{"formula": "PuLiBr5", "sg": "C2/c, no. 15", "xc": "r2SCAN+U", "nearest neighbours (Li–Br) [Å]": 2.52, "nearest neighbours (Pu–Br) [Å]": 2.73}
{"formula": "C10H15ClN4O2S", "sg": "P-1, no. 2", "xc": "r2SCAN+rVV10", "nearest neighbours (C–S) [Å]": 1.67, "nearest neighbours (H–Cl) [Å]": 2.06}
{"formula": "Na4BiPu3S8", "sg": "R-3m", "xc": "r²SCAN", "nearest neighbours (Pu–S) [Å]": 2.81, "nearest neighbours (Bi–S) [Å]": 2.83, "nearest neighbours (Na–S) [Å]": 2.93}
{"formula": "RaSiH6", "sg": "R-3m, no. 166", "xc": "r²SCAN", "nearest neighbours (Si–H) [Å]": 1.60, "nearest neighbours (Ra–H) [Å]": 2.75}
{"formula": "VCe3K4O8", "sg": "R-3m, no. 166", "xc": "r2SCAN+U", "nearest neighbours (V–O) [Å]": 2.32, "nearest neighbours (Ce–O) [Å]": 2.35, "nearest neighbours (K–O) [Å]": 2.77}
{"formula": "Rh2In2Sn", "sg": "P4/mbm", "xc": "r²SCAN", "nearest neighbours (Rh–Sn) [Å]": 2.67, "nearest neighbours (Rh–In) [Å]": 2.73}
{"formula": "LaPtI", "sg": "P-3m1", "xc": "r2SCAN+rVV10", "nearest neighbours (Pt–Pt) [Å]": 2.69, "nearest neighbours (La–Pt) [Å]": 2.96, "nearest neighbours (La–I) [Å]": 3.33}
{"formula": "Sr5Ca4", "sg": "I4/mmm", "xc": "r²SCAN", "nearest neighbours (Sr–Sr) [Å]": 4.08, "nearest neighbours (Sr–Ca) [Å]": 4.11}
{"formula": "CuEr3GeS7", "sg": "P63, no. 173", "xc": "r²SCAN", "nearest neighbours (Ge–S) [Å]": 2.20, "nearest neighbours (Cu–S) [Å]": 2.21, "nearest neighbours (Er–S) [Å]": 2.70}
{"formula": "ZnCo2Si", "sg": "P4/mmm, no. 123", "xc": "r²SCAN", "nearest neighbours (Co–Si) [Å]": 2.33, "nearest neighbours (Co–Zn) [Å]": 2.52}
{"formula": "Mo2Sr2N5", "sg": "Pmm2, no. 25", "xc": "r²SCAN", "nearest neighbours (Mo–N) [Å]": 1.77, "nearest neighbours (Sr–N) [Å]": 2.59}
{"formula": "PdCo5Se8", "sg": "F-43m, no. 216", "xc": "r²SCAN", "nearest neighbours (Co–Se) [Å]": 2.36, "nearest neighbours (Pd–Se) [Å]": 2.43}